## C (Fd-3m)
the Bethe-Salpeter equation for an X-ray absorption spectrum (on r2SCAN's bands) results
cross-section at the first peak of the C K edge by the Bethe-Salpeter equation: 4.10 Mb

## CH2O2F2·HF (P-1)
the Bethe-Salpeter equation for an X-ray absorption spectrum (on r2SCAN's bands) results
cross-section at the first peak of the C K edge by the Bethe-Salpeter equation: 14.4 Mb